First-principles data

crystal; space group; method; Sc 3d electron count per atom (filled states); E_F-referenced center of mass of the occupied Sc 3d partial DOS [eV]; In 5s electron count per atom (filled states); E_F-referenced center of mass of the occupied In 5s partial DOS [eV]; In 5p electron count per atom (filled states); E_F-referenced center of mass of the occupied In 5p partial DOS [eV]
Sc6In5Al; Cmmm; DFT (r2SCAN); 1.9; -1.45; 1.1; -5.97; 2.5; -2.56